Simulation summary

Task: estimate the r²SCAN+D3(BJ)-ATM result for Cd2SnGeAs4 (I-42m).
Answer: density of states within about 0.2 eV of the Fermi level 0.065 states/eV per atom

Q: What does GGA-PBEsol give for a neutral Mo vacancy defect (VMo) (site 4 of 4) in Nb2Mo3 (P4/mmm) (periodic cell with 40 atoms)?
A: The density of states within about 0.4 eV of the Fermi level is 0.686 states/eV per atom.

Task: estimate the TM result for a (110) slab of VCo3Ga2 (P4/mmm) (7.6 Å thick).
Answer: calculated band gap 0.0 eV

Q: What does MEAM (force field) give for a (100) slab of Pd5Ni2 (I4/mmm) (5.4 Å thick)?
A: The surface energy is 1.7 J/m2.

Task: estimate the optB88-vdW result for Ta4WRu3 (I4/mmm).
Answer: density of states within about 0.4 eV of the Fermi level 0.893 states/eV per atom

Task: estimate the r²SCAN result for a neutral La vacancy (next to 3 Sb and 3 Te) in La8SnSb3Te4 (R-3m) (32-atom cell).
Answer: density of states within about 0.4 eV of the Fermi level 0.288 states/eV per atom

Q: What does DFT-LDA give for a (10-11) slab of hexagonal diamond silicon (P63/mmc) (H-passivated thin film, t = 7.3 Å) (remark: doubtful: it includes the strain energy of another functional's geometry)?
A: The surface energy relative to the bulk and H2 molecules is 0.214 J/m².

Task: estimate the HISS+SOC result for the (010) surface of Ga5AlP4As2 (Cm) (17.5 Å film).
Answer: ionization potential 6.0 eV

Task: estimate the r²SCAN+SOC result for a (100) slab of Ca2Pt2Sn (Immm) (8.9 Å thick) (remark: doubtful: it includes the strain energy of another functional's geometry).
Answer: surface energy 1.0 J/m2

Task: estimate the GGA-PBEsol result for a Nb-on-Mg substitution (NbMg) (4-fold site) in Mg2SiO4 (magnesium orthosilicate) (Cmc21) (on 1 of 12 sublattice sites).
Answer: substitution energy 5.5 eV

Q: What does rev-vdW-DF2 give for a B-on-C substitution (BC) (next to 6 Ti) in Ti3TaAl2C2 (P3m1) (12.5% B-doped)?
A: The density of states within about 0.4 eV of the Fermi level is 0.410 states/eV per atom.

Task: estimate the SOGGA result for a neutral Sr vacancy in BaSrPdAg (F-43m) (32-atom cell, from the pure elements).
Answer: formation energy 1.8 eV